crystal  symmetry  method  remark  result
BaSmMn2O6  P4/mmm  r2SCAN  4f moments left out  maximum local magnetic moment 2.96 μ_B; J_s 0.70 T; magnitude of the spin polarization at the Fermi level 100 %; ferromagnetic stabilization energy relative to the lowest competing magnetic order 17 meV per magnetic atom
tetragonal TiNiBe2  P4/mmm  r2SCAN  -  maximum local magnetic moment 0.65 μ_B; J_s 0.26 T; magnitude of the spin polarization at the Fermi level 4 %; ferromagnetic stabilization energy relative to the lowest competing magnetic order 5.7 meV per magnetic atom
Cu3Se2  P-421m  r2SCAN  the magnetic order is undecided  maximum local magnetic moment 0.12 μ_B; J_s 0.07 T; magnitude of the spin polarization at the Fermi level 25 %; ferromagnetic stabilization energy relative to the lowest competing magnetic order 2 meV per magnetic atom
orthorhombic LiCo2CrO4  Cmmm  r2SCAN+U  -  maximum local magnetic moment 2.59 μ_B; J_s 0.47 T; ferromagnetic stabilization energy relative to the lowest competing magnetic order -58 meV per magnetic atom
tetragonal LiNi2FeO4  I4/mmm  r2SCANh  -  maximum local magnetic moment 3.95 μ_B; J_s 0.00 T; ferromagnetic stabilization energy relative to the lowest competing magnetic order -133 meV per magnetic atom
tetragonal Zr3Ir  I-42m  r2SCAN  -  maximum local magnetic moment 0.14 μ_B; J_s 0.03 T; magnitude of the spin polarization at the Fermi level 8 %; ferromagnetic stabilization energy relative to the lowest competing magnetic order 5 meV per magnetic atom
trigonal Cu8Zn9NiS18  P31m  r2SCAN  the magnetic order is undecided  maximum local magnetic moment 0.95 μ_B; J_s 0.01 T; magnitude of the spin polarization at the Fermi level 28 %; ferromagnetic stabilization energy relative to the lowest competing magnetic order 3 meV per magnetic atom
orthorhombic Y2Th2FeC3  Immm  r2SCAN  -  maximum local magnetic moment 2.17 μ_B; J_s 0.00 T; magnitude of the spin polarization at the Fermi level 0.0 %; ferromagnetic stabilization energy relative to the lowest competing magnetic order -175.2 meV per magnetic atom